Computed values

trigonal C2NV6 [P-3m1, #164] was studied in r2SCAN meta-GGA, where its L* (CIELAB colour) equals 80, its a* value equals -1, its CIELAB b* equals 1 and its CIELAB chroma equals 1.
Zr5AuIn4 [P4/mmm] was studied in r2SCAN meta-GGA, where its L* (CIELAB colour) equals 74, its a* value equals 1, its CIELAB b* equals 2 and its CIELAB chroma equals 2.